Calculated properties

Q: What does r²SCAN+rVV10 give for a freestanding sheet of S8 V1 Zr3 in R3̄m (2 ML)?
A: The DOS within ~0.2 eV of E_F is 0.283 states/eV per atom, the spin polarisation near the Fermi level is 98.99 % and the maximum local spin moment is 1.153 Bohr magnetons.

Q: What does r²SCAN+rVV10 give for the (110) surface of ScIrCoIn in F-43m (8.9 Å film)?
A: The WF is 4.3 eV.

Task: estimate the r²SCAN+SOC result for the Au1 Zr1(101) surface in P4/nmm (12.2 Å thick).
Answer: DOS within ~0.2 eV of E_F 0.696 states/eV per atom

Task: estimate the PBEsol result for a neutral Br vacancy (V_Br) in Br2 I1 K1 in R3̄m (28-atom supercell).
Answer: total spin magnetic moment of the cell 1 Bohr magnetons and maximum local spin moment 0.432 Bohr magnetons

Q: What does HSE06 give for the C7 Ta6 W1(001) surface in C2/m (13.9 Å thick)?
A: The calculated band gap is 0.0 eV.

Q: What does MS0 give for a neutral La interstitial in Mg2La2Sb2N in I4/mmm (35-atom cell)?
A: The DOS within ~0.4 eV of E_F is 0.387 states/eV per atom.

Task: estimate the r2SCAN result for Cd4 Te5 Zn1 in Cm.
Answer: ΔH_f -0.6 eV/atom

Q: What does PBEsol give for the Au9 Sn1(100) surface in C2/m (14.0 Å thick)?
A: The surface formation energy is 1.1 J/m².

Q: What does r2SCAN give for Te4 Zr5 in I4/m?
A: The ΔH_f is -1.0 eV/atom.

Q: What does r2SCAN give for a neutral Sb vacancy (V_Sb) (site 2 of 2) in Cs4 O5 Sb2 in Cm (44-atom supercell)?
A: The total spin magnetic moment of the cell is 1 Bohr magnetons and the maximum local spin moment is 0.929 Bohr magnetons.

Task: estimate the MACE-MPA-0 (machine-learned potential) result for Pb4 Se5 Sr2 Te1 in C2/m.
Answer: bulk modulus K 41 GPa

Task: estimate the HSE06 result for As substituting for O (site 3 of 5) in K2MgH4Cr2O10 in P-1 (1 in 20) (remark: doubtful: it includes the strain energy of another functional's geometry).
Answer: substitutional energy 5.3 eV

Task: estimate the HSE12 result for the F6 Mg1 Mn2(0001) surface in R3̄ (15.2 Å thick).
Answer: net magnetization 1.1 μB per atom

Q: What does HSE12s give for Mn2 N1 in P3̄1m?
A: The maximum local spin moment is 3.262 Bohr magnetons.
Experiment gives Mn2 N1 (ξ-Fe2N type, Pbcn) an ordered moment of 1.4 μB (for Mn, 230 K, neutron diffraction).

Q: What does r2SCAN give for the Nb1 Pd1 Ti2(110) surface in P4/mmm (4.5 Å thick)?
A: The WF is 4.2 eV.

Task: estimate the r²SCAN+rVV10 result for the (001) surface of NbRh8 in I4/mmm (7.6 Å film).
Answer: surface formation energy 3.1 J/m²